Calculated properties

HSE gives MgZn₃STe₃ (Amm2) a lattice parameter along the a axis of 4.274 Å, a lattice parameter b of 8.557 Å, a unit-cell edge length c of 12.11 Å, a mass per unit volume of 4.766 g/cm^3, a nearest-neighbor distance averaged over all atoms of 2.558 Å and a smallest first-neighbour distance of zinc of 2.427 Å.

GGA-PBEsol predicts that MnFe₃Si₄ (R3) (-1.6% equibiaxial strain in (0001)) has an ε⊥ (normal to the (0001) plane) of 0.945 %.

r2SCAN+rVV10 gives ordered Ge₀.₇₅Si₀.₂₅C (P6̄m2) (-2% uniaxial deformation along [112̄0]) a computed bandgap energy of 1.8 eV.

WC predicts that CuTlS₂ (P4̄m2) has a modulus of rigidity (Hill average) of 20.32 GPa, a modulus of elasticity (Hill average) of 55.10 GPa, a second-order elastic constant C11 of 100.7 GPa, a second-order elastic constant C12 of 36.68 GPa, a second-order elastic constant C13 of 55.13 GPa and a second-order elastic constant C33 of 78.15 GPa.

r2SCAN-L gives MnIn₂SnO₆ (R3) (+3% equibiaxial strain in (101̄0)) an electronic DOS in a window of about ±0.2 eV centered on the Fermi energy of 0.161 states/eV per atom, a DOS spin polarization near EF of 97.10 % and a largest atomic spin magnetic moment of 4.509 Bohr magnetons.

EAM (force field) predicts that Ti₂Fe (I4/mmm) (+0.5% equibiaxial strain in (110)) (remark: doubtful: it relaxed to a cell whose proportions differ from the given one's by over 8%) has a strain energy Es of 0.585 meV/atom and a mean in-plane stress σ∥ (positive = tensile) of 1.226 GPa.

MN12-SX predicts that Zr₃NbAl₂C₂ (P3m1) has an electronic DOS in a window of about ±0.2 eV centered on the Fermi energy of 0.238 states/eV per atom.

SCAN gives Rh3Te2 (R32) an electronic DOS in a window of about ±0.2 eV centered on the Fermi energy of 0.570 states/eV per atom.